Formula	Space group	System	Method	Shortest Co–P bond length, q = +2 [Å]	Shortest Co–P bond length, q = +1 [Å]
cubic indium monophosphide	F4̄3m	cobalt interstitial defect (Coᵢ)	HSE06 hybrid DFT	2.44	2.37